crystal & symmetry & case & method & remark & frequency below which phonons contribute 50% of κL [THz] & phonon mean free path at 50% cumulative thermal conductivity [nm] \\
\hline
C & Fd3̄m & I on a lattice site, charge +2, 1 unpaired electron, no free-carrier scattering, 1e20 defects/cm³, 300 K, relaxation-time approximation & HSE06 (partly with r2SCAN force constants) + T-matrix and Boltzmann transport & the same calculation in r2SCAN missed its lab check on dopants that give free carriers; leaves out scattering by the defect's spin or reorientation; from a small supercell, whose images affect the defect strongly & 13 & 81 \\
4H-SiC & P6₃mc & interstitial Ta atom, 4H polytype, charge +3, no free-carrier scattering, 1e20 defects/cm³, 300 K, relaxation-time approximation & HSE06 (partly with r2SCAN force constants) + T-matrix and Boltzmann transport & the same calculation in r2SCAN missed its lab check on dopants that give free carriers; the defect's scattering is probably a little low; from a small supercell, whose images affect the defect strongly & 2.1 & 910 \\
GaInZnO₄ & R3m & Co atom occupying a Zn lattice site, ordered model, neutral, 3 unpaired electrons, 1e20 defects/cm³, 300 K, relaxation-time approximation & r2SCAN + T-matrix and Boltzmann transport & this method missed its lab check; leaves out scattering by the defect's spin or reorientation; the real, disordered material conducts heat much less well & 1.8 & 160 \\
cubic BP & - & H atom occupying a P lattice site, charge +2, H relaxed off the site, no free-carrier scattering, 1e20 defects/cm³, 300 K, relaxation-time approximation & r2SCAN + T-matrix and Boltzmann transport & this method missed its lab check on dopants that give free carriers & 3.0 & 620 \\